Calculated properties

We ran PBEsol on titanium incorporated on the cadmium sublattice (Ti_{Cd}) in wurtzite cadmium sulfide (12.5% Ti-doped) (remark: doubtful: the moment doesn't fit the electron count, so bands are partly filled on this k-mesh) and found that its total magnetic moment per cell is 1.833 Bohr magnetons and its maximum site-projected spin moment is 1.212 Bohr magnetons.